{"formula": "Zn₃InAlO₆", "sg": "R3m", "xc": "perturbation theory (r2SCAN)", "high-frequency dielectric constant ε∞ used in the AMSET calculation": 3.9}
{"formula": "Cr₂SiO₄", "sg": "Fddd", "xc": "r2SCANh", "calculated direct band gap [eV]": 3.58, "D_calc [g/cm3]": 4.27, "signed distance to the hull of all other phases (positive above) [meV atom⁻¹]": 56}
{"formula": "LiHgI₃", "sg": "Cmc2₁", "xc": "Boltzmann equation in r2SCAN+rVV10", "mean phonon Γ/ω at 300 K (r2SCAN BTE) [%]": 18.76}
{"formula": "Cs₂VCl₆", "sg": "Fm3̄m", "xc": "r2SCAN", "calculated band-gap energy [eV]": 0.69}
{"formula": "Sr4GaSi3", "sg": "Amm2", "case": "spin-orbit: if heavy", "xc": "linear response in r2SCAN", "electron-phonon coupling constant λ": 0.17}
{"formula": "In₇Te₁₀", "sg": "R32", "xc": "MPB, on r2SCAN+rVV10 with the gap of HSE06", "shortest wavelength with anomalous dispersion in a waveguide [nm]": 944}
{"formula": "LiAsO₃", "sg": "C2/c", "xc": "G₀W₀@r2SCAN, with spin-orbit coupling where it matters, at 300 K", "hole DOS effective mass (G0W0) [mₑ]": 13.80}
{"formula": "Ti₂NbSi₂", "sg": "P4/mbm", "xc": "phonons alone in r2SCAN, at 300 K", "electronic mean free path ℓ at T = 300 K from r²SCAN, with any spin–orbit coupling correction included [nm]": 9.5, "phonon contribution to the electrical resistivity at 300 K at the r2SCAN level, with any spin-orbit coupling (SOC) correction included [uOhm cm]": 19.17}